First-principles data

[RPBE ΔSCF on r2SCAN+rVV10 geometries] Mo(110) (clean surface), C atom (bonded to H and 2 C, and to 2 Mo of the surface; one of 2 alike) of intact adsorbed CpH, adsorption density 0.89 nm⁻² (remark: not checked against measurements): core-level C 1s binding-energy shift (relative to C bonded to H and 2 C in gaseous CpH, C-C 1.35 to 1.49 Å, after adding the adsorbate-free surface's work function) = -1.16 eV
[HSE06 on r2SCAN geometries] amorphous mixed oxide of indium, gallium and zinc in the atomic proportions 10:1:1, O atom (bonded to 1 In and 3 Zn; 3.29 Å from the defect) at an O vacancy holding one H (charge -1; as H on metal; the missing O was bonded to 3 In and 1 Zn; nearest metals In at 2.1 Å, In at 2.1 Å, Zn at 2.2 Å, In at 2.6 Å and Zn at 3.7 Å) (remark: such values missed their lab check; a learned potential made the glass; it may ionize in a larger cell; metals trap two of the electrons, and in HSE06 such forms are almost never as stable as charge +1; the sign means little, as η is near 1): ¹⁷O quadrupole coupling constant (C_Q) = -1.87 MHz
[harmonic transition-state theory on RPBE//rev-vdW-DF2] reaction IrCl3* → IrCl2* + Cl* on Si-terminated IrSi(011) (axes b < a < c) precovered with 3.8 N(CH3)2 per nm², A = 1.57 nm² (remark: the layer rearranges into a higher form than its reference, and a lower one may exist; an adsorbed state may be short-lived; it may split as it lands; the saddle has no imaginary mode on a rigid slab; an earlier saddle may be higher; may be too fast, as any rise to the separated fragments isn't counted): 200 °C forward rate constant, log10(k/s⁻¹) = 10.5, 300 °C forward rate constant, log10(k/s⁻¹) = 10.8, 400 °C forward rate constant, log10(k/s⁻¹) = 11.0
[HSE06 ΔSCF on r2SCAN+rVV10 geometries] surface-fluorinated monoclinic HfO2(001) bearing 7.6 bridging fluorine atoms per square nanometer, surface Hf atom (bonded to 4 O and 2 F, and to F of the adsorbate; 1.1 Å below the adsorbate-free surface's top heavy atom) beside reacted hexafluoroacetylacetone (enol) (split into C5HF6O2 (on Hf) and H (on O)), adsorption density 0.95 nm⁻² (remark: its lab check passed, but had no case like this; one of several forms of this termination; the surface is metastable, as it has a lower form; its calibration, in a metal, may not carry over; other products may be lower; less sure for a transition metal in a compound): Hf 4f7/2 core-level binding energy (CLBE, from the surface's pre-adsorption vacuum level, aligned to one measured peak) = 22.77 eV
[HISS] V_O near the SiO2/polar-face 4H-SiC interface (model 3), 1.1 Å from interface 1 on the amorphous SiO2 side, Si-face (0001) 4H-SiC/SiO2 interface, bonded to 2 Si atoms (remark: one site in one model; the same calculation in HSE06 missed its lab check): E(+2/0) − EV in terms of the 4H-SiC valence band edge = 1.02 eV
[r2SCAN+rVV10] tetragonal (P42/nmc) Hf0.5Zr0.5O2 with Mg on 6.25% of the cation sites and Ta on 12.5% of the cation sites, stress-free, one quasi-random Hf13Zr13Ta4Mg2O64 cell (remark: the tetragonal cell is distorted, and is tetragonal only on average): Bader charge of Ta (average) = 3.04 e, Bader charge of Hf (average) = 2.73 e, Bader charge of Zr (average) = 2.70 e, Bader charge of Mg (average) = 1.77 e, Bader charge of O (average) = -1.35 e
[transition-state theory with Eckart tunneling on ωB97M-V//ωB97X-D3(BJ)] gas-phase conversion of TaHF4 to TaH2F3 via protonolysis by H2 with release of HF (remark: this method missed its lab check on rates): log10 k_HPL at 100 °C (k in cm³/molecule/s) = -34.5, log10 k_HPL at 200 °C (k in cm³/molecule/s) = -29.7, log10 k_HPL at 300 °C (k in cm³/molecule/s) = -26.6, log10 k_HPL at 400 °C (k in cm³/molecule/s) = -24.4
[DD-PBE0 on HSE06 geometries] HfO4Zr (No. 7), W–F defect pair (W_Hf–F_O), polar o-phase, (001) planes stacked Hf/Zr/Hf/Zr, q = 0, spin state S = 3/2, O site with a first shell of 2 Hf + 1 Zr at d_avg = 2.11 Å, local symmetry ~C1: combined contribution of all fluorine atoms to the net spin magnetisation = 0.07 electrons, combined contribution of all hafnium atoms to the net spin magnetisation = 0.03 electrons, combined contribution of all oxygen atoms to the net spin magnetisation = 0.58 electrons, combined contribution of all tungsten atoms to the net spin magnetisation = 2.18 electrons, combined contribution of all zirconium atoms to the net spin magnetisation = 0.14 electrons
[optB88-vdW//rev-vdW-DF2] the reaction HfI4* + SiI3* → HfI3* + SiI4* on Si-terminated HfSi(210) (axes b < c < a) (remark: the same calculation in rev-vdW-DF2 missed its lab check; an adsorbate has partly split; close to its periodic image, so may depend on the cell's size; the barrier may be too low, as DFT didn't follow the whole path; a much lower path may exist): activation energy Ea (reference: reactants adsorbed separately) = 1.36 eV
[DFT (PBEsol)] α-quartz SiO2(10-10) with 7.6 vicinal silanols per nm², band of the Si-O stretch of OH bonded to Si (the lower in wavenumber of 2 such; 3 modes per cell) at the reacting site before the step O-H* + HfCl4 → O-HfCl3* + HCl, simulation cell of 1.3 nm² (remark: not checked against measurements; rough, from few k-points): per-cell infrared absorption intensity summed over x and y in the surface plane = 1000 km/mol
[RPBE at r2SCAN's lattice] bixbyite In2O3 (Ia-3), C on O's site next to F on O's site, charge +1, C1 symmetry, local vibrational mode: the 2nd highest of 3 (remark: its lab check passed, but had no case like this; may lie within the host's longitudinal optical band): ω_harm = 650 cm-1
[DFT (PBEsol)] bare Si(001)-2×1, band of the bend of SiH bonded to Ge and two Si (2 modes per cell) at the reacting site after the step SiHCl3(g) → SiCl3* + H* (at the two atoms of one dimer (bare Si and bare Ge)), simulation cell of 2.4 nm² (remark: not checked against measurements; the product may have lower forms): infrared intensity I⊥ (per cell, field perpendicular to the surface plane) = 1.4 km/mol
[r2SCAN meta-GGA] MgZn3Se4 (P-43m), interstitial C, an ordered alloy: nearest-neighbour distance dNN of C (neighbour: Se), charge +2 = 1.88 Å, nearest-neighbour distance dNN of C (neighbour: Se), charge 0 = 1.83 Å, nearest-neighbour distance dNN of C (neighbour: Se), charge -1 = 1.90 Å
[optB88-vdW//rev-vdW-DF2] AlH3(N(CH3)3) adsorbed on Al/Rh-terminated RhAl(110) precovered with 15.8 Rh per nm², A = 1.01 nm² (remark: the same calculation in rev-vdW-DF2 missed its lab check on clean surfaces; an adsorbed state may be short-lived; it may split as it lands): surface binding energy of the adsorbate, Eb (negative if bound) = -3.56 eV
[DLPNO-CCSD(T)/CBS//B3LYP-D4 plus ωB97M-V/SMD solvation] the aqueous reaction S(O)2(OH)(OOH) + Si(SiH3)4 → H2SO4 + Si(SiH3)3(OSiH3), undissociated molecules at 1 mol/L in pure water, no explicit solvent (remark: checked against only a few measurements): ΔrG(25 °C) = -491.6 kJ mol⁻¹
[RPBE ΔSCF on r2SCAN+rVV10 geometries] Ru(0001) (clean surface), C atom (bonded to 2 H, N and C; one of 4 alike) of intact adsorbed SiH2(NEt2)2, adsorption density 0.63 nm⁻² (remark: its lab check passed, but had no case like this; at best metastable, as a reacted form is lower): C 1s binding energy (referenced to the Fermi level, calibrated to one measured line) = 285.13 eV
[r2SCAN meta-GGA] diffusion of the Si self-interstitial along the Σ3 (112)[1-10] symmetric tilt grain boundary in fluorite CoSi2 (remark: not checked against measurements; the defect's lowest form includes an antisite, and might come apart): migration barrier in the easiest direction minus the bulk's, plus the segregation energy = -2.25 eV
[rev-vdW-DF2//r2SCAN+rVV10] amorphous InGaZnO4 with 3.4 HCl nm⁻² adsorbed on the clean surface, reaction HCl(g) → HCl(surface, split or whole), cell area 1.16 nm² (remark: not checked against measurements; a rebuilt layer, which a real surface needn't reach; one patch of a glass that a learned potential made): mean reaction energy between zero coverage and this coverage = -2.13 eV, interval-averaged reaction energy (coverage from 1.7/nm² to the current coverage) = -2.16 eV
[rev-vdW-DF2] unmodified copper (111), ordered monolayer of the carboxylic acid C8H8O2 (R-COOH → RCOO* + ½ H2, R = benzyl), 3.64 molecules/nm², 1 per cell (remark: not checked against measurements): reaction energy per molecule relative to the uncoated surface and gas-phase molecules (negative = favorable) = -0.97 eV, area-normalised energy of reaction between the uncoated substrate and the vapour (negative when exothermic) = -3.5 eV/nm², Φ_bare = 5.07 eV
[LAK on r2SCAN geometries] amorphous gallium zinc oxide with an atomic Ga:Zn ratio of 1:2, Ga atom (bonded to 4 O; 3.43 Å from the defect) at an O vacancy (charge 0; the missing O was bonded to 4 Zn; nearest metals Zn at 1.7 Å, Zn at 1.8 Å, Zn at 2.0 Å, Zn at 3.1 Å and Zn at 3.3 Å) (remark: such values missed their lab check; a learned potential made the glass): C_Q (e²qQ/h) of ⁷¹Ga = -12.8 MHz
[r2SCAN-D4/SMD//B3LYP-D4] reaction of HF with Ti(OH)F2–OTi(OH)3 (model compound for TiO2) that cleaves the Ti–O linkage in aqueous solution, with 3 extra explicit water molecules and 1 M etchant, route where the new group first attaches to the metal (remark: this method missed its lab check; includes the metal's uptake of water; the metal may hold too few waters; forms with a further bridge, which can be much lower, were left out): ΔGRC relative to isolated reactants (T = 25 °C) = -27.3 kJ mol⁻¹, ΔG‡(TS1) vs. separated reactants (Ti–F formation + H transfer, 25 °C) = 2.1 kJ mol⁻¹, relative free energy of the pre-cleavage intermediate carrying a new non-aqua ligand on the metal (25 °C, sum of isolated reactants set to zero) = -63.3 kJ mol⁻¹, Gibbs free energy of the product complex relative to the separated reactants at 25 °C = -33.8 kJ mol⁻¹
[HSE06 hybrid DFT] θ-Al2O3 (No. 12), N–Ga defect pair (N_O–Ga_Al), charge 0, spin 1/2, on the Al site with 4 O at a mean 1.77 Å and the O site with 3 Al at a mean 1.79 Å, about C1 symmetry, nucleus: O with 3 Al at 1.75 to 1.88 Å, 2.72 Å from the atom with the most spin: ¹⁷O hyperfine coupling (Axx + Ayy + Azz)/3 = -2.38 MHz, anisotropic ¹⁷O hyperfine coupling constant b (A∥ = a + 2b) = -2.78 MHz, ¹⁷O nuclear quadrupole coupling e²Qq/h = 2.98 MHz, quadrupolar asymmetry parameter ηQ = 0.15, net spin within the atom's Voronoi cell = 0.013 electrons, p-orbital spin population in the atom's PAW sphere = 0.012 electrons
[RPBE on r2SCAN geometries] N2TaTi (No. 141), Rh interstitial migration, alloy with an ordered atomic arrangement (remark: not checked against measurements): diffusion barrier along [100] = 0.84 eV, Em (3D) = 0.98 eV, transition-state solution energy of Rh, highest saddle, vs. elemental bulk Rh = 8.19 eV
[r2SCAN-D4//ωB97X-D3(BJ)] LaCl2(NiPr2) → LaCl(NiPr2) + Cl (gas phase) (remark: not checked against measurements): dissociation energy at 0 K = 5.28 eV